{"compound": "ordered GaP0.2As0.6Sb0.2", "space_group": "Imm2", "system": "(010) surface, 4.0 Å film", "method": "hybrid DFT (HSE06)", "remark": "doubtful: it includes the strain energy of another functional's geometry", "surface energy σ [J/m2]": 0.51}
{"compound": "ScZn2", "space_group": "P63/mmc", "system": "(10-10) surface, 13.5 Å film", "method": "r2SCAN+rVV10", "surface energy σ [J/m2]": 1.56}
{"compound": "Ti3Co2Ga3", "space_group": "P-62m", "system": "(10-10) surface, 17.1 Å film", "method": "DFT (PBEsol)", "surface energy σ [J/m2]": 2.51}
{"compound": "Mn2Pd6Ag", "space_group": "C2/m", "system": "(001) surface, 7.8 Å film", "method": "WC", "remark": "not the ground state; doubtful: it includes the strain energy of another functional's geometry", "surface energy σ [J/m2]": 2.11}
{"compound": "MoGeSi", "space_group": "P4/nmm", "system": "(100) surface, 13.6 Å film", "method": "DFT (PBEsol)", "surface energy σ [J/m2]": 2.22}
{"compound": "MgPd2", "space_group": "Pnma", "system": "(001) surface, 16.2 Å film", "method": "DFT (r2SCAN)", "surface energy σ [J/m2]": 1.50}
{"compound": "ZrPdNiSn", "space_group": "F-43m", "system": "(110) surface, 9.1 Å film", "method": "DFT (PBEsol)", "surface energy σ [J/m2]": 1.51}
{"compound": "LiTaCoAl", "space_group": "F-43m", "system": "(110) surface, 16.6 Å film", "method": "DFT (r2SCAN)", "surface energy σ [J/m2]": 2.35}
{"compound": "VTaO4", "space_group": "P21/c", "system": "(010) surface, 4.7 Å film", "method": "hybrid DFT (HSE06)", "surface energy σ [J/m2]": 1.10}
{"compound": "AuAg3In8", "space_group": "Pm-3m", "system": "(111) surface, 7.6 Å film", "method": "DFT (r2SCAN)", "surface energy σ [J/m2]": 0.58}
{"compound": "Pd5Au4Bi", "space_group": "P4/mmm", "system": "(110) surface, 7.1 Å film", "method": "WC", "remark": "doubtful: it includes the strain energy of another functional's geometry", "surface energy σ [J/m2]": 1.19}
{"compound": "InB2P2As", "space_group": "P3m1", "system": "(11-20) surface, 3.5 Å film", "method": "DFT (PBEsol)", "surface energy σ [J/m2]": 0.48}
{"compound": "Pd5Ag2", "space_group": "C2/c", "system": "(100) surface, 12.3 Å film", "method": "DFT (LDA)", "remark": "doubtful: it includes the strain energy of another functional's geometry", "surface energy σ [J/m2]": 2.26}
{"compound": "InGa4P5", "space_group": "R3m", "system": "(11-20) surface, 5.9 Å film", "method": "MACE-MPA-0+D3(BJ) (machine-learned potential)", "surface energy σ [J/m2]": 0.91}
{"compound": "Ca3Ni2Ga4", "space_group": "C2/m", "system": "(010) surface, 8.6 Å film", "method": "hybrid DFT (HSE06)", "remark": "doubtful: it includes the strain energy of another functional's geometry", "surface energy σ [J/m2]": 0.97}
{"compound": "ordered Mg0.5Hg0.5Te", "space_group": "Pmn21", "system": "(100) surface, 11.5 Å film", "method": "r2SCAN+rVV10+SOC", "remark": "doubtful: it includes the strain energy of another functional's geometry", "surface energy σ [J/m2]": 0.36}
{"compound": "LaRuIrGa2", "space_group": "I-4m2", "system": "(100) surface, 4.4 Å film", "method": "MACE-MPA-0 (machine-learned potential)", "surface energy σ [J/m2]": 1.31}
{"compound": "Fe2Co2PtNi", "space_group": "P-3m1", "system": "(10-10) surface, 3.5 Å film", "method": "MACE-MPA-0 (machine-learned potential)", "surface energy σ [J/m2]": 2.08}
{"compound": "V2Ni3", "space_group": "Cmcm", "system": "(100) surface, 12.6 Å film", "method": "MACE-MPA-0 (machine-learned potential)", "surface energy σ [J/m2]": 2.31}
{"compound": "In2S2Se", "space_group": "C2/c", "system": "(001) surface, 8.9 Å film", "method": "DFT (r2SCAN)", "surface energy σ [J/m2]": 0.04}
{"compound": "ZrAgAl", "space_group": "Cmcm", "system": "(110) surface, 9.1 Å film", "method": "hybrid DFT (HSE06)", "remark": "doubtful: it includes the strain energy of another functional's geometry", "surface energy σ [J/m2]": 1.81}
{"compound": "Y2ScCu3", "space_group": "P4/mmm", "system": "(110) surface, 9.5 Å film", "method": "HISS", "remark": "doubtful: it includes the strain energy of another functional's geometry", "surface energy σ [J/m2]": 1.18}
{"compound": "BaYAgSe3", "space_group": "Cmcm", "system": "(110) surface, 4.0 Å film", "method": "DFT (LDA)", "remark": "doubtful: it includes the strain energy of another functional's geometry", "surface energy σ [J/m2]": 0.83}
{"compound": "Pt8Ni", "space_group": "I4/mmm", "system": "(100) surface, 4.1 Å film", "method": "SevenNet-0 (machine-learned potential)", "surface energy σ [J/m2]": 2.04}
{"compound": "Sr2Ni3", "space_group": "P-3m1", "system": "(10-10) surface, 10.5 Å film", "method": "DFT (r2SCAN)", "remark": "doubtful: the cells may be in different spin or electronic states, so their differences needn't come from the stated change", "surface energy σ [J/m2]": 1.17}
{"compound": "Ba3CrN3", "space_group": "P63/m", "system": "(0001) surface, 10.8 Å film", "method": "SevenNet-0 (machine-learned potential)", "surface energy σ [J/m2]": 0.24}
{"compound": "TaW3", "space_group": "Immm", "system": "(010) surface, 6.7 Å film", "method": "DFT (LDA)", "remark": "doubtful: it includes the strain energy of another functional's geometry", "surface energy σ [J/m2]": 3.80}
{"compound": "MgZn2Se2Te", "space_group": "Imm2", "system": "(100) surface, 6.2 Å film", "method": "DFT (PBEsol)", "surface energy σ [J/m2]": 0.38}
{"compound": "Sc3MnAl3Si2", "space_group": "P-62m", "system": "(10-10) surface, 17.1 Å film", "method": "DFT (PBEsol)", "remark": "not the ground state", "surface energy σ [J/m2]": 1.71}
{"compound": "ceria (CeO2)", "system": "(111) surface, 15.6 Å film", "method": "hybrid DFT (HSE06)", "surface energy σ [J/m2]": 0.78, "observed": "CeO2 (Fm-3m): mean surface energy = 0.86 J/m² (surface enthalpy, hydrated surface, averaged over facets, calorimetry on nanoparticles)"}
{"compound": "PtGaGe", "space_group": "F-43m", "system": "(110) surface, 6.3 Å film", "method": "DFT (PBEsol)", "surface energy σ [J/m2]": 1.09}
{"compound": "Pt8Ag", "space_group": "I4/mmm", "system": "(100) surface, 20.2 Å film", "method": "EAM (force field)", "surface energy σ [J/m2]": 1.79}